crystal & symmetry & functional & remark & enthalpy of mixing ΔH_mix from the P4/nmm end members AuAl and AgAl [meV atom⁻¹] \\
\hline
Al2AuAg & P4mm & AM05 & doubtful: it includes the strain energy of another functional's geometry & 4.839 \\
Al4Au3Ag & I4mm & optB88-vdW & doubtful: it includes the strain energy of another functional's geometry & 9.524 \\